Q: What does DD-r2SCAN give for interstitial Ti in β-Si3N4 (P63/m) (net spin 3 μB at charge +1 and 2 μB at charge 0) (remark: one charge is never the lowest (negative U); such values missed their lab check)?
A: The emission width at 0 K (hole capture at charge 0) is 0.62 eV.